Formula & System & Method & Remark & Result \\
\hline
HfI$_4$ on a free-standing MoS$_2$ monolayer & undissociated, 0.72 molecules/nm² & r2SCAN+rVV10 & - & net Bader charge on the adsorbate 0.05 e; vacuum level shift on adsorption -0.06 eV \\
AlMe3 adsorbed on amorphous Al2O3 with 7.2 OH per nm² & coverage 0.90 per nm², intact & r2SCAN+rVV10 & one small patch, and a learned potential made the glass; the surface is metastable, as it has a lower form; at best metastable, as a reacted form is lower in r2SCAN+rVV10; a bond of the surface opens & net Bader charge on the adsorbate 0.03 e; vacuum level shift on adsorption 0.68 eV \\
SiI2CH2CHCH2 adsorbed on Si-terminated IrSi(011) (axes b < a < c) & - & rev-vdW-DF2 & some starts fell apart, so it may be short-lived & net Bader charge on the adsorbate -0.74 e; work function change on adsorption (one adsorbate per 1.57 nm²) -0.36 eV; highest harmonic wavenumber of the adsorbate 2975 cm-1 \\
CH2C(O)CHC(CH2)O adsorbed on Rh(111) precovered with 4.0 N per nm² & 1.01 nm² cell & rev-vdW-DF2 & - & net Bader charge on the adsorbate -0.69 e; work function change on adsorption -0.42 eV; highest harmonic wavenumber of the adsorbate 3117 cm-1 \\
AlCpI adsorbed on Al/Rh-terminated RhAl(110) & - & rev-vdW-DF2 & some starts fell apart, so it may be short-lived & net Bader charge on the adsorbate 0.17 e; work function change on adsorption (one adsorbate per 1.01 nm²) -0.29 eV; highest harmonic wavenumber of the adsorbate 3092 cm-1 \\
CHCHCHCHCHCHCHCH adsorbed on Cu(111) & - & rev-vdW-DF2 & - & net Bader charge on the adsorbate -1.05 e; work function change on adsorption (one adsorbate per 0.9 nm²) -1.08 eV; highest harmonic wavenumber of the adsorbate 3048 cm-1 \\
atomic H adsorbed on Ru(0001) precovered with 2.0 CH2CHCHCH2 per nm² & 1.02 nm² cell & rev-vdW-DF2 & - & net Bader charge on the adsorbate -0.28 e; work function change on adsorption 0.00 eV; highest harmonic wavenumber of the adsorbate 1105 cm-1 \\
Si(nPr)Cl3 adsorbed on bare W(110) & undissociated, 0.88 molecules/nm² & r2SCAN+rVV10 & at best metastable, as a reacted form is lower in r2SCAN+rVV10 & net Bader charge on the adsorbate -0.12 e; work function change on adsorption -0.93 eV \\